copper (Fm-3m), diffusion of interstitial B, under 1 bar each of B2H6 and H2, as if the solution stayed dilute and no compound formed by RPBE + harmonic transition-state theory on rescaled r2SCAN geometries and vibrations (remark: the same calculation in r2SCAN missed its lab check on diffusivities) -> log10 permeability in atoms/(m·s) at 100 °C -4.4, log10 permeability in atoms/(m·s) at 400 °C 10.2, log10 permeability in atoms/(m·s) at 800 °C 17.1